Simulation summary

## TaCo2Ni (space group I-4m2, #119)
r²SCAN results
mean density of states in a window of roughly ±0.2 eV centred on EF: 0.508 states/eV per atom
mean Fermi speed: 3.731 10⁵ m/s
spin polarisation in the vicinity of the Fermi level: -34.58 %
maximum local spin moment: 1.398 μ_B

## Mg3Ag2Ga4Al2 (space group P-3m1, #164), neutral V_Mg defect (13-fold site), 44-atom cell
HSE results
mean density of states in a window of roughly ±0.4 eV centred on EF: 0.247 states/eV per atom

## gamma-H4NBr (space group P4/nmm, #129), ultrathin sheet, 2 layers
rev-vdW-DF2 results
calculated energy band gap: 4.2 eV

## CuNb2Se6 (space group C2/m, #12)
vdW-DF-cx results
mean density of states in a window of roughly ±0.2 eV centred on EF: 0.357 states/eV per atom

## eta-Ti3N2 (space group R-3m), (11-20) surface, 7.5 Å film
DFT-LDA results
remark: doubtful: it includes the strain energy of another functional's geometry
surface energy per unit area: 3.1 J/m^2

## LiIn2BiSeS (space group Imm2)
GGA-PBEsol results
Voigt–Reuss–Hill shear modulus: 13.29 GPa
Hill Young's modulus EH: 35.17 GPa
mixing energy relative to LiIn2BiSe2 and LiIn2BiS2 in the I-4m2 structure: 1.811 meV per atom
Poisson's ratio from the Hill-averaged bulk and shear moduli: 0.324
polycrystalline P-wave velocity: 3.045 km s⁻¹
vt (polycrystal): 1.555 km s⁻¹

## MgZn3O4 (space group Pmmm)
SevenNet-0 (machine-learned potential) results
formation energy: -1.7 eV/atom

## TiRuFeGe (space group F-43m), (110) surface, 4.2 Å film
PBEsol+SOC results
work function: 4.2 eV

## (100) Ba2TaAs3 surface (space group Cmcm, #63), 12.8 Å film
SG4 results
remark: doubtful
mean density of states in a window of roughly ±0.2 eV centred on EF: 0.301 states/eV per atom

## NiAl5, (110)-oriented film, about 8 Å thick
MS-B86bl results
work function: 4.4 eV

## (001) Zr6Ru5Pd surface (space group Immm, #71), 6.9 Å film
HISS results
remark: doubtful: it includes the strain energy of another functional's geometry
surface energy per unit area: 2.5 J/m^2

## SnGeSe3 (space group P2_1/c, #14), ultrathin sheet, 1 layer
DFT-LDA results
ionization potential (IP): 5.5 eV

## VCrFeSi (space group F-43m, #216), neutral vanadium on the Fe site, 32-atom cell, from the pure elements
MACE-MPA-0 (machine-learned potential) results
formation energy: 0.5 eV

## MnBiS2Cl (space group Pnma), (010) surface, 3.8 Å film
r²SCAN results
remark: not the ground state
net magnetic moment μ: 1.0 μB per atom

## AgInBi (space group F-43m, #216), neutral Ag_In defect, 24-atom cell, from the pure elements
GGA-PBEsol results
remark: doubtful
formation energy: 0.3 eV

## BaMg5Au2 (space group Immm, #71), Ca_Mg defect (2-fold site), 1 in 20
PET-OMat-S (machine-learned potential) results
energy of substitution: 0.1 eV